- AuAlAsI [R3m]: SevenNet-0 (machine-learned potential) (remark: without LO-TO splitting) highest-frequency Γ mode without LO–TO splitting 303 cm^-1
- Hf1 Nb1 Se4, two-dimensional (2D) nanosheet: PBEsol+SOC (remark: doubtful) DOS within ~0.2 eV of E$_{F}$ 0.428 states/eV per atom
- Al2TeSe [P-6m2]: PBE+D3(BJ) directional harmonic mean hole mass ⟨1/m$_{h}$*⟩⁻¹ 0.325 m_e
- Pb2HgS3 [P-3m1]: PET-MAD-S 1.6 (machine-learned potential) elastic tensor component C$_{11}$ 63.57 GPa, elastic tensor component C$_{12}$ 70.19 GPa, elastic tensor component C$_{13}$ 47.15 GPa, elastic tensor component C$_{33}$ 87.74 GPa, elastic tensor component C$_{44}$ -4.67 GPa
- tantalum monoarsenide [I4$_{1}$md], -0.75% biaxial strain parallel to (001): PBE softest optical mode frequency at q = 0 (negative if unstable) 121.0 cm^-1
- B1 Nb4 Ni2 [Fd$\bar{3}$m]: PBE volume per atom 14.8 Å3/atom
- Au3 I1 P1 Rb1 [P3m1], under +4.5% shear between [11$\bar{2}$0] and [0001]: PBEsol strain energy E$_{s}$ 2.023 meV atom⁻¹, τ 0.466 GPa
- TaNi2 [I4/mmm], at 15 GPa: PBE DOS within ~0.2 eV of E$_{F}$ 0.431 states/eV per atom, average Fermi velocity 4.263 10⁵ m/s
- Al1 Mg7 [P$\bar{6}$m2]: PBE (remark: doubtful: it includes the strain energy of another functional's geometry) enthalpy of formation 0.02 eV per atom
- SrGaSb [R3], on the lattice of SrSiSb: PBEsol calculated VBM–CBM gap 0.00 eV
- SiTi [I-4m2], on the lattice of SiSn: PBE DOS within ~0.2 eV of E$_{F}$ 0.532 states/eV per atom, average Fermi velocity 2.980 10⁵ m/s
- Ag1 Al1 Co1 Pt1 [F$\bar{4}$3m], keeping the RuPtAgAl lattice: revPBE total magnetic moment per atom 0.35 Bohr magnetons per atom